Simulation summary

With DFT (PBE), we obtain for orthorhombic Ti2CaBaO6 [Amm2, orthorhombic] an average volume per atom of 13 Å^3/atom. Calculations on monoclinic SnPb5S4Se2 [C2/m, monoclinic] (+1.5% uniaxial strain along [010]) with DFT (PBE) yield an average volume per atom of 28 Å^3/atom.